Calculated properties

We ran scalar-relativistic r2SCAN on the zirconium–silver neutral-atom pair in isolation (zirconium projectile, silver target at rest, energies in the laboratory system, classical scattering by the repulsive branch of the lowest state identified) (remark: not checked against measurements) and found that its nuclear contribution to the stopping cross section at 185 eV is 439 eV Å², its nuclear contribution to the stopping cross section at 554 eV is 850 eV Å², its nuclear contribution to the stopping cross section at 1846 eV is 1640 eV Å² and its nuclear contribution to the stopping cross section at 5537 eV is 2630 eV Å².

When the gas-phase reaction SnMe4 + HF → SnMe3F + CH4 is calculated with transition-state theory on ωB97M-V//PBE0-D3(BJ) (remark: not checked against measurements; the barrier from the reactants' complex may be much higher), the base-10 logarithm of the per-molecule reaction rate in s⁻¹ at 200 °C and p(co-reactant) = 100 Pa is -6.0, the base-10 logarithm of the per-molecule reaction rate in s⁻¹ at 300 °C and p(co-reactant) = 100 Pa is -4.4 and the base-10 logarithm of the per-molecule reaction rate in s⁻¹ at 400 °C and p(co-reactant) = 100 Pa is -3.2.

When cyclo[CH2CH2CH2CH2CH2CH] adsorbed on Al-terminated RuAl(100) is calculated with rev-vdW-DF2, the Bader charge on the adsorbate (net) is -0.82 e, the work-function difference between the surface with and without the adsorbate, one adsorbate per 1.07 nm² is 0.16 eV and the highest-frequency harmonic mode of the adsorbate is 2961 cm^-1.

We ran rev-vdW-DF2//r2SCAN+rVV10 on the reaction Mo(C6H6)2 → C12H11Mo* + H* (by C-H scission) at a full inhibitor layer of bis(dimethylamino)dimethylsilane (bound by SiMe2(NMe2)2 → SiC6H17N2* + ½ H2; 2.0 per nm²), less one molecule per cell, on Mo (110), bare (in-plane cell area 1.54 nm²) (remark: not checked against measurements; a structure isn't fully relaxed; an unconfirmed saddle; its electronic state is in doubt; the inhibitors move aside, over an unknown barrier) and found that its apparent barrier (transition state vs. separated reactants) is -2.61 eV and its E_TS(inhibited) − E_TS(uninhibited), each at its best site is 0.32 eV.

We ran r2SCAN with a full core hole on an O atom (neighbours Zn at 1.90 Å (which has 5 O), Zn at 1.92 Å (4 O), In at 2.06 Å (5 O)) in amorphous indium gallium zinc oxide with an atomic ratio of In:Ga:Zn = 2:1:2 (undefected host, quenched structure no. 4, broadening width 1 eV, energies corrected to reproduce the experimental peak in ZnO) (remark: such values missed their lab check; a learned potential made the glass) and found that its oxygen K-edge XAS onset (0.25 Mb cross-section threshold) is 531.48 eV, its intensity-weighted mean energy of the O K-edge absorption (528–548 eV) is 538.28 eV, its energy of the 1st of 3 peaks in the oxygen K-edge X-ray absorption spectrum is 534.2 eV, its position of the 2nd of 3 oxygen K-edge absorption peaks is 537.1 eV and its O K-edge photoabsorption peak location (no. 3 of 3) is 542.2 eV.

We ran optB88-vdW//rev-vdW-DF2 on CHCCH adsorbed on the Co/Si-terminated CoSi2(110) surface (remark: the same calculation in rev-vdW-DF2 missed its lab check) and found that its E_form using CH4 gas and H2 gas as references is 4.00 eV.

We ran r2SCAN meta-GGA on a Si3≡C• dangling bond near the Al2O3/4H-SiC(0001) interface (1.0 Å into the 4H-SiC from interface 2, the C face, (000-1), of 4H-SiC against Al2O3, total charge +1, reaction: C-H → bare C + H in a nearby bond) (remark: one path at one site in one model; the products have a lower arrangement; the same calculation in HSE06 missed its lab check) and found that its back-reaction barrier, E_b,rev is 1.81 eV.

We ran ωB97M-V/SMD//B3LYP-D4 on F⁻-induced Ti–N scission under aqueous conditions in the Ti(OH)3-NH2 cluster model of an oxidized titanium nitride surface (microsolvated by 3 extra waters, 1 mol/L etchant, metal binds the entering ligand first) (remark: this method missed its lab check; the metal has fewer neighbors than in many solids, so may react far more easily than its film; the metal may hold too few waters; ωB97M-V's barriers on metals are below measured ones) and found that its maximum Gibbs energy rise from the reactants or any minimum to a later transition state at 25 °C is 23.4 kJ mol⁻¹ and its log10 of the pseudo-first-order Eyring rate constant per bond in s⁻¹ at 25 °C and 1 mol/L etchant is 8.7.

We ran r2SCAN meta-GGA on low-density a-InGaZnO4 (5.24 g/cm³) with interstitial O (at a site where it rests at charge 0 as a peroxide ion, with O bonded to Zn at 1.96 Å, Zn at 2.10 Å, In at 2.23 Å, and O bonded to Zn at 2.01 Å, In at 2.32 Å) (remark: a learned potential made the glass; not checked against measurements, and a related check on crystals missed; a single hole may be bound too weakly; one site in one model) and found that its effective correlation energy U_eff is -0.38 eV.

We ran HSE06-D3(BJ)//r2SCAN+rVV10 on the reaction O-H* + MoCl5 → O-MoCl4* + HCl at a full inhibitor layer of 3-hexyne (bound by hexyne + H* → C6H11*; 2.7 per nm²) on amorphous TiO2 with 4.1 OH per 100 Å² of surface (in-plane cell area 1.46 nm²) (remark: not checked against measurements; one patch of a glass that a learned potential made) and found that its ΔE_r for non-interacting reactants going to non-interacting products is -1.05 eV.

We ran rev-vdW-DF2 on the reaction CHCHCHCHCHCHCHC* → CHCHCHCH* + CHCHCHC* on Al-terminated θ-CuAl2(001) (remark: not checked against measurements) and found that its reaction energy for separately adsorbed reactants and products is 0.54 eV.

When C2H4 on Rh(111) is calculated with rev-vdW-DF2, the closest C(ads)–Rh(surf) contact is 2.17 angstrom, the internal C-H bond length of the adsorbate is 1.09 angstrom and the C–C bond length in the adsorbate is 1.41 angstrom.

When a Ga atom (neighbours O at 1.86, 1.89, 2.01 and 2.07 Å; nearest metal Zn at 2.84 Å; 1.97 Å from the defect) with the most spin in its sphere at an O vacancy (charge +1; the missing O was bonded to 1 Ga and 3 Zn; nearest metals Ga at 2.0 Å, Zn at 2.1 Å, Zn at 2.3 Å, Zn at 2.4 Å and Zn at 3.5 Å) in amorphous Ga-Zn oxide (Ga:Zn = 1:2) is calculated with HSE06 on r2SCAN geometries (remark: a learned potential made the glass; this form is never the stable one in HSE06), the s-orbital spin population in the atom's PAW sphere is 0.081 electrons, the atomic p spin population (PAW sphere) is 0.069 electrons and the d component of the site-projected spin magnetisation (PAW sphere) is 0.007 electrons.

When C on Si's site next to Sb on Si's site in diamond cubic Si [Fd-3m] (charge -1, Cs but nearly C3v symmetry, local vibrational mode: the 2nd highest of 2) is calculated with HSE06 at r2SCAN's lattice, the ω_harm (64-site cell, 1 k-point) is 729 cm^-1.

We ran optB88-vdW//rev-vdW-DF2 on the reaction Ti(CH3CH(CH3)OH)(CH3CH(CH3)O)(NH2)* → Ti(CH3CH(CH3)O)(NH2)* + CH3CH(CH3)OH* on N/Ti-terminated TiN(100) (remark: the same calculation in rev-vdW-DF2 missed its lab check) and found that its energy barrier for the surface reaction from the adsorbed initial state is 0.32 eV.

When wurtzite Al0.67Sc0.33N alloyed with Ga at 16.7% of the cation sites ((0001) film, equibiaxial strain -3%, one SQS realization, cell contents Al24Sc16Ga8N48) is calculated with r2SCAN+rVV10 (remark: not checked against measurements), the longitudinal sound velocity v_33^D is 8.95 km s⁻¹.